Simulation summary

compound, symmetry, functional, result
Cs₄KSiBiAs₂, P2₁/m, G0W0 with spin-orbit coupling, theoretical band gap 1.21 eV
barium diselenide (BaSe₂), I4/mcm, HSE06 hybrid DFT, theoretical band gap 1.69 eV
SnICl, Pmn2₁, HSE06 hybrid DFT, theoretical band gap 2.76 eV
ordered BeGe₀.₅Si₀.₅P₂, I4̄, r2SCAN meta-GGA, volume 17.1 Å³ per atom